| Formula | System | Functional | Remark | Smallest bond length d(Si–Ni) [Å] | Longest Si–Ni bond [Å] | Silicon–silicon bond length [Å] | Si–Cl(ads) bond length [Å] |
|---|---|---|---|---|---|---|---|
| pristine NiSi(010) in the Pnma setting with b as the smallest lattice parameter | surface Si atom (bonded to 4 Ni and Si, and to Cl of the adsorbate; 0.1 Å above the adsorbate-free surface's top heavy atom) beside reacted ClF3 (split into Cl (on Si) and 3 × F (on Si)), coverage 0.89 per nm² | r²SCAN+rVV10 | the thin slab distorts; the surface is metastable, as it has a lower form; other products may be lower | 2.26 | 2.43 | 2.48 | 2.06 |